Task: estimate the GGA-PBE result for CuZn3O4 (space group P3m1).
Answer: ρ 5.482 g/cm3, average nearest-neighbor distance 1.987 angstrom, unit-cell parameter a 3.269 angstrom, c-axis length 10.59 angstrom and average of the 4 shortest interatomic distances from the Cu site 1.992 angstrom